Simulation summary

| Compound | Space group | System | Method | Volume [Å³/atom] |
|---|---|---|---|---|
| Cd$_{3}$Zn$_{3}$S$_{4}$Se$_{2}$ | P3m1 | (0001) biaxial strain, ε = -2% | PET-MAD-S 1.6 (machine-learned potential) | 22.8 |